Y3CuAl3Ge2 (10-10) (space group P-62m, #189), film thickness 6.0 Å | PBEsol | density of states within about 0.2 eV of the Fermi level 0.339 states/eV per atom